bare α-quartz SiO2(0001), closed by siloxane bridges, band of the antisymmetric Si-O stretch of O bonded to Hf and two Si (the higher in wavenumber of 2 such; one mode per cell) at the reacting site after the step HfCl4 → HfCl3* + Cl*, 1.4 nm² cell
functional: PBEsol
remark: not checked against measurements; the product may have lower forms
I<sub>IR</sub> per cell (E ⊥ surface): 26 km/mol

H–Si(100)(2×1) with one Si–H bond per dimer atom, band of the Si-H stretch of SiH bonded to three Si (4 modes per cell) at the reacting site before the step Si-H* + RuCp2 → Si-Ru(C5H5)* + CpH, 1.2 nm² cell
functional: rev-vdW-DF2
remark: not checked against measurements
I<sub>IR</sub> per cell (E ⊥ surface): 70 km/mol